DFT results

amorphous Al$_{2}$O$_{3}$ surface at a coverage of 7.2 F atoms per nm², surface Al atom (bonded to 2 F and O, and to 2 F of the adsorbate; level with the adsorbate-free surface's top heavy atom) beside reacted MoF6 (turned into F6MoO (with O from the slab, on Al)), coverage = 0.90/nm2 by PBEsol ΔSCF on r²SCAN+rVV10 geometries (remark: its lab check passed, but had no case like this; one small patch, and a learned potential made the glass; the surface is metastable, as it has a lower form; its calibration, in a metal, may not carry over; other products may be lower) => aluminum 2p3/2 ionisation energy referred to the adsorbate-free surface's vacuum level after calibration against a single measured line 81.48 eV